Crystal	Space group	Case	Functional	Remark	Result
Ca12ZrTi11(BO3)24	P-1	-	r²SCAN	-	formation energy from the elements -3.06 eV per atom
YSc4Zr	Amm2	(102) surface	r²SCAN	-	surface formation energy 1.26 J/m^2
Ca$_2$Pd$_6$Sb(1 0 0) slab	Fm-3m	-	r²SCAN	-	electron work function 3.28 eV
MgO$_6$Ru$_2$	P4$_2$/mnm	sulfur interstitial defect (S$_{\mathrm{i}}$)	r²SCAN	with the framework broken	binding energy of an extra sulfur atom to the host lattice -0.12 eV